Simulation summary

[DFT (LDA)] PbTiN2 (R-3m, rhombohedral), external pressure of 2 GPa: average volume per atom = 12.2 Å3/atom